First-principles data

intermetallic LiYbBi (Pnma)
functional: r2SCAN + spin-orbit coupling
remark: The undoped crystal's own electrons and holes change the coefficient by 10 μV/K or more up to 10²¹ per cm³ at 300 K, up to 10²¹ at 600 K and up to 10²¹ at 900 K, and the second set's often at heavier doping and lower temperature too. Those values, of which some even have their sign reversed, hang on the overlap, and on giving electrons and holes the same relaxation time. r2SCAN can close a real gap; The holes are so heavy that they may hop rather than move in bands, which the calculation assumes
intrinsic carrier density at room temperature: 6e+20 per cm³
intrinsic carrier density at 600 K: 1.3e+21 per cm³
intrinsic carrier density at 900 K: 2.1e+21 per cm³

tungsten molybdenum fluoride (WMoF₆) (R-3)
functional: HSE06
high-frequency relative permittivity: 2.75
n: 1.66
optical anisotropy Δn: 0.051
sub-bandgap reflectance: 0.061
electronic dipole polarizability: 10.0 Å³ per formula unit

gallium selenide (P-6m2)
functional: r2SCAN+rVV10 and r2SCAN
remark: signs depend on the cell's orientation
piezoelectric charge coefficient d22: 2.0 pC/N

magnesium oxide (P6₃mc)
functional: r²SCAN
vibrational free energy F_vib at T = 50 K: 76 meV/atom
vibrational free energy F_vib at T = 100 K: 75 meV/atom
vibrational free energy F_vib at T = 200 K: 70 meV/atom
vibrational free energy F_vib at T = 298 K: 58 meV/atom
vibrational free energy F_vib at T = 600 K: -12 meV/atom
vibrational free energy F_vib at T = 1000 K: -159 meV/atom

lanthanum yttrium oxide (LaY₇O₁₂) (I2₁2₁2₁)
functional: r²SCAN
elastic stiffness C11: 212 GPa
elastic stiffness C12: 109 GPa
elastic stiffness C13: 110 GPa
elastic stiffness C22: 211 GPa
elastic stiffness C23: 110 GPa
elastic stiffness C33: 215 GPa

WN (Pm-3m)
functional: PBEsol + spin-orbit coupling
TCR at room temperature: 0.40 % per K
electrical resistivity at 77 K: 2.4 uOhm cm
ρ_wire (8 nm, 300 K, best of three axes): 33 uOhm cm
current-weighted average electron MFP ⟨ℓ⟩ at room temperature: 6.2 nm
Drude relaxation time at room temperature: 8.7 fs
κe (Wiedemann–Franz, 300 K): 40 W/mK

As4 Ba3 Si2 (C2/c)
functional: HSE06 + spin-orbit coupling
relaxation-time-normalized electrical conductivity of the undoped crystal along its most conductive axis at 900 K: 0.0044 ×10¹⁸ per Ω m s
second-largest principal value of intrinsic σ/τ at 900 K: 0.0041 ×10¹⁸ per Ω m s
undoped conductivity-to-relaxation-time ratio in the third most conductive principal direction at 900 K: 0.0017 ×10¹⁸ per Ω m s

Ge1 In1 Nb1 O6 (P4₂nm)
functional: r²SCAN
Fröhlich coupling constant α for electrons: 2.13
e⁻ polaron binding energy: 182 meV
polaron mass for electrons: 1.5 m_0
hole polaron coupling constant (Froehlich alpha): 2.78
polaron binding energy Ep (holes): 241 meV
polaronic hole mass: 3.2 m_0